a Ge dangling bond (backed by two Ge and one Si) with N in place of the Ge near the interface of SiO2 on relaxed Si0.25Ge0.75(001), 0.5 Å into the Si0.25Ge0.75 from interface 2 / HISS (remark: one site in one model; shallow levels aren't counted) / equilibrium trap charge state with the Fermi level at Ev of Si0.25Ge0.75 0.00 e / thermodynamically stable charge state at EF = E_CBM in Si0.25Ge0.75 -2 e